orthorhombic K$_{2}$NaI$_{3}$(100) (No. 71) (t$_{film}$ = 7.2 Å) was studied in SCAN+rVV10, where its CBM depth below vacuum equals 1.81 eV.
A 2D form of monoclinic In$_{6}$TeS$_{2}$Se$_{3}$ (No. 8) (1L) was studied in HISS (remark: doubtful), where its CBM depth below vacuum equals 3.95 eV.
The (110) surface of chalcopyrite CuBSe2 (I-42d) (3.7 Å film) was studied in HISS, where its CBM depth below vacuum equals 3.35 eV.
Within HSE, monoclinic Ga$_{2}$S$_{2}$Te(010) (No. 9) (t$_{film}$ = 6.9 Å) is found to have a CBM depth below vacuum of 4.08 eV.
Within GGA-PBEsol, monoclinic FeNb$_{2}$O$_{6}$(010) (No. 12) (t$_{film}$ = 3.7 Å) is found to have a CBM depth below vacuum of 4.36 eV.
A sheet of Ga2SnI6 (R3) (2 layers) was studied in HISS, where its CBM depth below vacuum equals 3.41 eV.
rhombohedral KLiTlSb(11$\bar{2}$0) (No. 160) (t$_{film}$ = 7.1 Å) was studied in r²SCAN, where its CBM depth below vacuum equals 3.14 eV.
Within r2SCAN+rVV10, trigonal SrCoAsO$_{6}$(11$\bar{2}$0) (No. 149) (t$_{film}$ = 9.7 Å) is found to have a CBM depth below vacuum of 6.54 eV.
A 2D form of orthorhombic BiNO$_{4}$ (No. 39) (2 layers thick) was studied in r2SCAN+D3(BJ), where its CBM depth below vacuum equals 5.15 eV.
rhombohedral Pb$_{2}$O$_{3}$(11$\bar{2}$0) (No. 148) (t$_{film}$ = 11.5 Å) was studied in GGA-PBEsol, where its CBM depth below vacuum equals 4.76 eV.
Within HSE, orthorhombic AgHgSI(010) (No. 19) (t$_{film}$ = 11.3 Å) is found to have a CBM depth below vacuum of 3.77 eV.
delafossite CuGaO$_{2}$(10$\bar{1}$0) (t$_{film}$ = 5.1 Å) was studied in HSE, where its CBM depth below vacuum equals 5.12 eV.
The (110) surface of Cs2PtF6 (Fm-3m) (12.7 Å film) was studied in r²SCAN, where its CBM depth below vacuum equals 4.02 eV.
A 2D form of rhombohedral SnGeTe$_{2}$ (No. 160) (1L) was studied in DFT-LDA (remark: doubtful), where its CBM depth below vacuum equals 4.66 eV.
monoclinic SrGeV$_{2}$O$_{8}$(100) (No. 12) (t$_{film}$ = 8.4 Å) was studied in GGA-PBEsol, where its CBM depth below vacuum equals 5.37 eV.
A 2D form of monoclinic InGaS$_{2}$ (No. 8) (2 layers thick) was studied in r2SCAN+D3(BJ) (remark: doubtful), where its CBM depth below vacuum equals 3.54 eV.
tetragonal SrCu$_{2}$SiS$_{4}$(100) (No. 121) (t$_{film}$ = 15.3 Å) was studied in r²SCAN, where its CBM depth below vacuum equals 3.18 eV.
rhombohedral Tl$_{2}$MnSnCl$_{6}$(11$\bar{2}$0) (No. 148) (t$_{film}$ = 14.8 Å) was studied in HSE (remark: not the ground state), where its CBM depth below vacuum equals 2.85 eV.
orthorhombic GaO(010) (No. 71) (t$_{film}$ = 6.0 Å) was studied in HISS, where its CBM depth below vacuum equals 2.37 eV.
tetragonal RbAlO$_{2}$(110) (No. 122) (t$_{film}$ = 11.9 Å) was studied in HSE, where its CBM depth below vacuum equals 1.21 eV.
Within r2SCAN-L, the (010) surface of Cd2ZnSeTe2 (Cm) (8.8 Å film) is found to have a CBM depth below vacuum of 3.74 eV.
cubic CsInBr$_{3}$(110) (No. 225) (t$_{film}$ = 12.1 Å) was studied in GGA-PBEsol, where its CBM depth below vacuum equals 4.71 eV.
Within GGA-PBEsol, the (110) surface of K2NaCrF6 (Fm-3m) (11.7 Å film) is found to have a CBM depth below vacuum of 2.63 eV.
Within SCAN, the (110) surface of GaTaO4 (C2/m) (3.6 Å film) is found to have a CBM depth below vacuum of 3.50 eV.
A 2D form of monoclinic Hf$_{2}$ZrTiS$_{8}$ (No. 6) (2 layers thick) was studied in rev-vdW-DF2, where its CBM depth below vacuum equals 5.79 eV.
Within HSE, the (11-20) surface of MgSnF6 (R-3) (5.3 Å film) is found to have a CBM depth below vacuum of 3.95 eV.
Within GGA-PBEsol, tetragonal Pb$_{4}$Se$_{3}$Te(110) (No. 123) (t$_{film}$ = 12.4 Å) is found to have a CBM depth below vacuum of 3.78 eV.
Within DFT-LDA, a 2D form of monoclinic NbMoS$_{3}$Se (No. 8) (1L) is found to have a CBM depth below vacuum of 6.02 eV.
orthorhombic CuInS$_{2}$(100) (No. 62) (t$_{film}$ = 6.4 Å) was studied in HSE03+SOC, where its CBM depth below vacuum equals 4.29 eV. In the lab, CuInS2 (chalcopyrite, I-42d) shows an electron affinity of 4.04 eV.
The (100) surface of BaZrN2 (P4/nmm) (6.2 Å film) was studied in DFT-LDA, where its CBM depth below vacuum equals 1.91 eV.
monoclinic YAgSSe(001) (No. 4) (t$_{film}$ = 13.0 Å) was studied in r²SCAN, where its CBM depth below vacuum equals 4.31 eV.
The (010) surface of Ba2TiS3Se (Immm) (12.2 Å film) was studied in GGA-PBEsol, where its CBM depth below vacuum equals 4.27 eV.